Simulation summary

When a neutral O vacancy (site 3 of 3) in ZrTi3O8 in C222 (36-atom cell, from the pure elements) is calculated with r2SCAN (remark: doubtful: it includes the strain energy of another functional's geometry), the formation energy is 5.58 eV.
We ran MACE-MPA-0 (machine-learned potential) on V_{Ba}× (site 2 of 2) in Ru2Ba3LiO9 in P6_3/mmc (30-atom supercell, referenced to the pure elements) (remark: not the ground state) and found that its formation energy is 6.85 eV.
We ran PET-OMat-S (machine-learned potential) on a neutral In vacancy (site 2 of 2) in In2Ga2AlN5 in R3m (40-atom cell, from the pure elements) and found that its formation energy is 2.69 eV.
When V_{N}× (next to 1 In and 5 Sc) in In2Sc5N7 in C2/m (42-atom supercell, referenced to the pure elements) is calculated with SevenNet-0 (machine-learned potential), the formation energy is 3.44 eV.